Computed values

When a Si dangling bond (backed by three N) near the interface of Si3N4 on the polar faces of GaN (5.1 Å into the amorphous Si3N4 from interface 2, the N face, (000-1), of GaN against Si3N4, total charge +1, reaction: Si-H + H on an anion → bare Si + H2) is calculated with DFT-r2SCAN (remark: one path at one site in one model; the H2 is bound to the site; not checked against measurements), the relative IS energy (reference: neutral dangling bond alone + H2 gas + hole at E_v of GaN) is -3.24 eV, the E_TS relative to isolated DB⁰ + H2(g) + h⁺ at the GaN VBM is -1.26 eV and the E_final − [E(isolated DB⁰) + E(H2, gas) + E(h⁺ at GaN VBM)] is -1.29 eV.